Simulation summary

formula	space group	system	method	remark	result
Mg3Ta6O11	P-3m1	-	r²SCAN	-	Mg RMS displacement per axis at 0 K 0.048 Å; Ta RMS displacement per axis at 0 K 0.025 Å; O RMS displacement per axis at 0 K 0.051 Å
BiLaS3	#11	CB electrons	r2SCAN+SOC	The undoped crystal's own electrons and holes change the coefficient by 10 μV/K or more up to 10¹⁸ per cm³ at 900 K, and the second set's often at heavier doping and lower temperature too. Those values hang on the gap, and on giving electrons and holes the same relaxation time. r2SCAN usually makes a gap too narrow. HSE06 gives these bands a gap of 1.32 eV	thermoelectric power at 300 K and a carrier density of 1e+18 cm⁻³ -429 uV/K; thermoelectric power at 300 K and a carrier density of 1e+19 cm⁻³ -238 uV/K; thermoelectric power at 300 K and a carrier density of 1e+20 cm⁻³ -94 uV/K; thermoelectric power at 300 K and a carrier density of 1e+21 cm⁻³ -19 uV/K
Li3VO4·6H2O	#146	at 300 K	r²SCAN	-	lattice thermal conductivity κ_L of an individual 100 nm crystallite along the a axis 2.3 W/(m·K); single-grain lattice thermal conductivity κ_l (b axis, 100 nm grain) 2.3 W/(m·K); phonon thermal conductivity in the c direction inside one 100 nm grain 2.2 W/(m·K)
Zn2Sn2Sb3P	C2	at 300 K	r2SCAN+rVV10	-	lattice thermal conductivity κ_L 10 W/(m·K); lattice thermal conductivity κ_pure of isotopically pure material 11 W/(m·K); lattice thermal conductivity at a grain size of 100 nm 4.5 W/(m·K); lattice thermal diffusivity 7.7 mm²/s; volumetric heat capacity at constant volume 1.37 MJ/(m³ K); anharmonic phonon line width in % of frequency (heat-capacity-weighted average) 0.79
GeSbTe	Pnna	-	r2SCAN+rVV10 and r2SCAN	-	strongest infrared line wavenumber 204 cm⁻¹; intensity of the strongest IR band 40.7 km/mol; total infrared intensity 159 km/mol; maximum polar LO phonon wavenumber 263 cm⁻¹
wurtz-stannite CdAg2GeS4	-	-	r2SCAN+SOC	The undoped crystal's own electrons and holes change the coefficient by 10 μV/K or more up to 10¹⁸ per cm³ at 900 K, and the second set's often at heavier doping and lower temperature too. Those values hang on the gap, and on giving electrons and holes the same relaxation time. r2SCAN usually makes a gap too narrow. HSE06 gives these bands a gap of 1.75 eV	thermoelectric power of the undoped crystal at 600 K -658 uV/K; thermoelectric power of the undoped crystal at 900 K -456 uV/K
Al2S3	#36	-	r2SCAN+rVV10 and r2SCAN	signs depend on the cell's orientation	piezo constant e15 -0.26 C/m2; piezo constant e24 -0.08 C/m2; piezo constant e31 -0.24 C/m2; piezo constant e32 -0.04 C/m2; piezo constant e33 0.21 C/m2
Ca3SeS2	#71	-	r²SCAN	-	Fröhlich coupling constant α for holes 1.82; hole polaron stabilization energy 73 meV; polaron mass for holes 0.89 mₑ; effective LO phonon energy ħω_LO 39 meV
ZnMnCr2F8	C2/m	at 300 K	r2SCAN+U	-	lattice thermal conductivity κ_L 4.3 W/(m·K); lattice thermal conductivity κ_pure of isotopically pure material 4.3 W/(m·K); lattice thermal conductivity at a grain size of 100 nm 3.7 W/(m·K); lattice thermal diffusivity 1.5 mm²/s; volumetric heat capacity at constant volume 2.84 MJ/(m³ K); anharmonic phonon line width in % of frequency (heat-capacity-weighted average) 3.9
ZnCa2AsN	#11	-	r2SCAN+SOC	The undoped crystal's own electrons and holes change the coefficient by 10 μV/K or more up to 10¹⁸ per cm³ at 900 K, and the second set's often at heavier doping and lower temperature too. Those values hang on the gap, and on giving electrons and holes the same relaxation time. r2SCAN usually makes a gap too narrow. HSE06 gives these bands a gap of 1.45 eV	σ/τ (undoped, best-conducting axis, 600 K) 0.0015 ×10¹⁸ per Ω m s; σ/τ (undoped, best-conducting axis, 900 K) 0.073 ×10¹⁸ per Ω m s; σ/τ (no doping, second principal direction, T = 600 K) 0.00024 ×10¹⁸ per Ω m s; σ/τ (no doping, second principal direction, T = 900 K) 0.011 ×10¹⁸ per Ω m s; undoped electrical conductivity over relaxation time along the third principal axis at 600 K 0.00019 ×10¹⁸ per Ω m s; undoped electrical conductivity over relaxation time along the third principal axis at 900 K 0.0082 ×10¹⁸ per Ω m s
Cu2ZnSnTe2Se2	C2	-	r2SCAN+rVV10	-	mean phonon frequency ⟨ω⟩ for Cu atoms 125 cm⁻¹; mean phonon frequency ⟨ω⟩ for Zn atoms 137 cm⁻¹; mean phonon frequency ⟨ω⟩ for Sn atoms 132 cm⁻¹; mean phonon frequency ⟨ω⟩ for Te atoms 118 cm⁻¹; mean phonon frequency ⟨ω⟩ for Se atoms 154 cm⁻¹
sodalite-type Al6Cd4O12Te	-	-	r²SCAN	-	ion-clamped dielectric constant 3.29; ionic permittivity 3.76; refractive index n 1.81; linear birefringence 0.000; reflectance in the transparent region below the gap 0.084; electronic polarizability volume 37.4 Å³ per formula unit